First-principles data

Q: What does HSE06 give for Te vacancy in ZnTe in F-43m (remark: v_Te can rearrange into a lower defect; shallow levels aren't counted)?
A: The highest stable charge state is 2 e and the most negative stable charge state is 0 e.